DFT results

a-In–Ga–Zn–O with cation ratio In:Ga:Zn = 1:4:1, O atom (neighbours Ga at 1.84 Å (which has 4 O), Ga at 1.89 Å (5 O), Ga at 2.22 Å (5 O); 3.43 Å from the defect) at an O vacancy (charge 0; the missing O was bonded to 3 Ga; nearest metals Ga at 1.5 Å, Ga at 1.6 Å, Ga at 2.6 Å, Ga at 3.5 Å and Zn at 3.5 Å), broadening of 1 eV, energy axis shifted so the ZnO peak matches experiment / r2SCAN with a full core hole (remark: such values missed their lab check; a learned potential made the glass) / onset of the O K-edge absorption (where the cross-section reaches 0.25 Mb) 532.11 eV / centroid of the O K-edge absorption (over 528 to 548 eV) 538.63 eV / peak energy of the O K-edge absorption (1st of 4 peaks) 534.1 eV / peak energy of the O K-edge absorption (2nd of 4 peaks) 535.8 eV / peak energy of the O K-edge absorption (3rd of 4 peaks) 538.6 eV / peak energy of the O K-edge absorption (4th of 4 peaks) 546.1 eV
the reaction SiH3OCH(CH3)2* → SiH2OCH(CH3)2* + H* on Si/Ti-terminated C54-TiSi2(131) (axes a < b < c) / rev-vdW-DF2 / Si-H distance in the transition state (breaking bond) 1.88 Å / magnitude of the transition state's imaginary frequency (rigid slab) 216 cm-1 / net Bader charge on the adsorbate in the transition state -0.70 e
Ni(111) (FM state) with Sb on one Ni site 4.0 Å deep / rev-vdW-DF2 / height of Sb above the clean surface's top atoms -3.95 Å / displacement of Sb from the lattice site 0.07 Å / distance from Sb to the nearest Ni 2.52 Å / Bader charge of Sb 0.48 e / change in the slab's magnetic moment -3.0 μB / largest displacement of a host atom 0.16 Å
wurtzite ZnO (space group P63mc), Ga(Zn)-v(O) associate, spin magnetic moments of 1 and 0 μB in charge states +2 and +1, respectively / HSE06 (remark: one charge is never the lowest (negative U); the pair isn't bound at some charges) / mass-weighted displacement ΔQ between the charge states (+2/+1) 5.75 amu^½ Å / largest displacement of an atom between the charge states (+2/+1) 0.40 Å
P at an Ta site in a-Ta50Si20N30, mean value over the sites sampled / RPBE on r2SCAN geometries (remark: not checked against measurements; a learned potential made the glass) / substitution energy (against bulk P and bulk Ta) 1.60 eV
gas-phase ion-pair formation e⁻ + NbF4(OtBu) → NbF4⁻ + OtBu⁺ (rearranged) + e⁻ / PBE0-D3(BJ)//ωB97X-D3(BJ) (remark: not checked against measurements) / thermochemical threshold energy at 0 K 8.51 eV
HfO2 (space group Pca21), C on O's site, on the O site with 4 Hf neighbours at a mean 2.18 Å, net spin 1 μB at charge +5 and 0 μB at charge +4 / HISS (remark: it has rearranged away from the named sites; one charge is never the lowest (negative U); an unsure charge correction; a lower structure may be missing; this method missed its lab check) / transition level above valence band (+5/+4) 2.17 eV / transition level below conduction band (+5/+4) 4.80 eV
zinc-blende GaAs (space group F-43m), W(Ga) center, charge 0, spin 1/2, about D2d symmetry, nucleus: W with 4 As at 2.45 Å, part of the defect and with the most spin / DD-PBE0 on HSE06 geometries (remark: transition-metal guests' couplings missed their lab check; the ground state is unsure; the orbital term is left out, and may be large; the isotropic part lacks core polarization) / axial ¹⁸³W hyperfine coupling b (A∥ = a + 2b) 20.5 MHz
HfS2 (P-3m1) with 1.04% As substitution for S (3.1×10²⁰ cm⁻³), layered crystal in bulk form, neutral dopant superlattice, r2SCAN+rVV10 cell parameters of the undoped host, SOC excluded / TASK on r2SCAN+rVV10 geometries (remark: not checked against measurements) / band velocity relative to the undoped band's (corrected for the array's band folding, valence band, at the level that one hole per dopant would reach) 0.92 / spectral weight kept by the unfolded band (valence band, at the level that one hole per dopant would reach) 75 % / share of the band on As (valence band, at the level that one hole per dopant would reach) 7.9 % / share of the band on the replaced atom before doping (valence band, at the level that one hole per dopant would reach) 1.0 %
SiO2(0001) α-quartz surface bearing 9.7 F atoms per square nanometre, after each of 2.1 O atoms per square nanometre was swapped for 2 F atoms, simulation cell with a 1.44 nm² cross-section parallel to the surface / r2SCAN+rVV10 / shift of the vacuum level from the unmodified surface (against the potential deep in the slab) 0.02 eV
amorphous Ga-Zn oxide (Ga:Zn = 2:1), O atom (bonded to 2 Ga and 1 Zn; 3.07 Å from the defect) at an O vacancy holding one H (charge +1; as H on metal; the missing O was bonded to 2 Ga and 1 Zn; nearest metals Zn at 1.7 Å, Ga at 1.8 Å, Ga at 3.1 Å, Ga at 3.3 Å and Ga at 3.3 Å) / LAK on r2SCAN geometries (remark: such values missed their lab check; a learned potential made the glass) / quadrupole coupling C_Q of ¹⁷O 3.73 MHz
an extra Ni atom in hydrogenated amorphous silicon, with 10% H, charge 0, mean over cells' lowest sites / PBEsol on r2SCAN geometries (remark: not checked against measurements; a learned potential made the glass; the glass settled further in some cells) / solution energy (against bulk Ni) -0.70 eV / solution energy (against a free Ni atom) -6.16 eV